Simulation summary

crystal & system & method & remark & result \\
\hline
one Sr atom on free-standing monolayer 1H-WS2 with a vacancy of one W and three of its S neighbours (cut from the upper face) & where it lands from below & r2SCAN+rVV10 & this method missed its lab check & vertical displacement from the sheet midplane, upward positive -2.91 Å \\
one He atom on free-standing 1H-MoSe2 monolayer doped with one O on an upper-face Se site & permeation TS & r2SCAN+rVV10 & - & guest z-position relative to the sheet's mid-plane, positive upward -0.66 Å; lateral separation from the defect centre 1.74 Å; AIM atomic charge q(He) -0.11 e; distance from the guest He to the nearest Mo atom in the sheet 1.87 Å; pore expansion ⟨Δr∥⟩ (mean in-plane displacement of the nearest atoms, positive away from the guest) 0.12 Å; maximum displacement of the membrane atoms 0.27 Å \\
one Se atom on free-standing monolayer h-BN with a 21.8° tilt boundary of pentagons and heptagons, with N-N bonds & the relaxed defect's two sides differ, and one is called the upper, at the transition state for passing through & r2SCAN+rVV10 & bonds of the sheet break open & guest z-position relative to the sheet's mid-plane, positive upward 0.30 Å; AIM atomic charge q(Se) 0.54 e; local moment of Se in the PAW sphere 0.00 μB; distance from the guest Se to the nearest N atom in the sheet 1.86 Å; distance from the guest Se to the nearest B atom in the sheet 1.93 Å; maximum displacement of the membrane atoms 3.17 Å \\
Sr/GaSe monolayer with one upper-face Se monovacancy (one Sr atom, no substrate) & adsorption geometry, approach from the underside & r2SCAN+rVV10 & this method missed its lab check & vertical displacement from the sheet midplane, upward positive -4.22 Å \\
Nb/InSe monolayer with one upper-face Se monovacancy (one Nb atom, no substrate) & most stable binding configuration & r2SCAN+rVV10 & - & vertical displacement from the sheet midplane, upward positive 0.14 Å; Bader partial charge of niobium 0.78 e; Hirshfeld spin moment of Nb 0.82 μB; total magnetic moment 1 μB; d_min(Nb–Se) 2.64 Å; d_min(Nb–In) 2.78 Å \\
Hf adatom on a free-standing h-BN monolayer with a 21.8° 5-7 grain boundary with N-N bonds & most stable binding configuration & r2SCAN+rVV10 & - & vertical displacement from the sheet midplane, upward positive 1.40 Å; Bader partial charge of hafnium 2.01 e; Hirshfeld spin moment of Hf 0.00 μB; total magnetic moment 0.0 μB; d_min(Hf–N) 1.96 Å; d_min(Hf–B) 2.29 Å \\
one Cd atom on free-standing monolayer 1T-PtS2 with one S vacancy in the upper face & at the transition state for passing through & r2SCAN+rVV10 & - & vertical displacement from the sheet midplane, upward positive 1.18 Å; Bader partial charge of cadmium 0.68 e; Hirshfeld spin moment of Cd 0.00 μB; total magnetic moment 0.0 μB; d_min(Cd–Pt) 2.57 Å; deformation energy of the sheet 3.72 eV \\
one zirconium atom on free-standing monolayer 1H-MoSe2 with a vacancy of one molybdenum and three of its selenium neighbours (cut from the upper face) & adsorption geometry, approach from the underside & r2SCAN+rVV10 & this method missed its lab check & vertical displacement from the sheet midplane, upward positive -0.58 Å \\